First-principles data

1. Cs3RbAu2P2 [No. 6]: r2SCAN+D4+SOC CBM effective mass 0.41 m_0
2. Mn3CoSn8 [No. 89]: HSE06 hybrid DFT density of states within about 0.4 eV of the Fermi energy 0.381 states/eV per atom, spin polarisation in the vicinity of the Fermi level -6.45 %, maximum site-projected spin moment 4.368 μB